## BeCdSn2As4 in I-4, tetragonal
r²SCAN+rVV10 shifted to the HSE06 gap results
refractive index at 589 nm (across c): 4.23
refractive index at 589 nm (along c): 4.08

## Tl2Sr(SeO4)2 in R-3m, rhombohedral
r²SCAN shifted to the HSE06 gap results
refractive index at 589 nm (across c): 1.92
refractive index at 589 nm (along c): 1.95

## Ta2Rh2InSb in I-42d, tetragonal
r²SCAN shifted to the HSE06 gap results
refractive index at 589 nm (across c): 5.56
refractive index at 589 nm (along c): 5.65

## SrErIO6 in P-31c, trigonal
r²SCAN shifted to the HSE06 gap results
refractive index at 589 nm (across c): 1.82
refractive index at 589 nm (along c): 1.75

## CaSn(SO4)2 in P-3m1, trigonal
r²SCAN shifted to the HSE06 gap results
refractive index at 589 nm (across c): 1.74
refractive index at 589 nm (along c): 1.80

## Zn3FeInO6 in R3m, rhombohedral
r²SCAN+U shifted to the HSE06 gap results
refractive index at 589 nm (across c): 2.07
refractive index at 589 nm (along c): 2.10

## PbMgGe2Cl8 in P-1, triclinic
r²SCAN+rVV10 shifted to the HSE06 gap results
refractive index at 589 nm (at 39° from a): 2.00
refractive index at 589 nm (at 34° from b): 2.05
refractive index at 589 nm (at 20° from c): 2.08

## Tl3ScU2Se6 in C2/m, monoclinic
r²SCAN+rVV10 shifted to the HSE06 gap results
refractive index at 589 nm (at 41° from a): 1.90
refractive index at 589 nm (at 41° from b): 2.19
refractive index at 589 nm (nearly perpendicular to the ab plane): 2.97

## SrY2Te4 in Pnma, orthorhombic
r²SCAN+rVV10 shifted to the HSE06 gap results
refractive index at 589 nm (along a): 3.11
refractive index at 589 nm (along b): 3.27
refractive index at 589 nm (along c): 3.21

## Tl5LaSe4 in C2/m
r²SCAN+rVV10 shifted to the HSE06 gap results
refractive index at 589 nm (at 5° from a): 3.81
refractive index at 589 nm (along b): 3.93
refractive index at 589 nm (nearly perpendicular to the ab plane): 4.09

## C4S6 in P21/c
r²SCAN+rVV10 shifted to the HSE06 gap results
refractive index at 589 nm (at 23° from a): 2.51
refractive index at 589 nm (at 42° from c): 2.53
refractive index at 589 nm (along b): 3.02

## TlAuCl2 in R-3m
r²SCAN shifted to the HSE06 gap with spin–orbit coupling results
refractive index at 589 nm (across c): 2.04
refractive index at 589 nm (along c): 2.34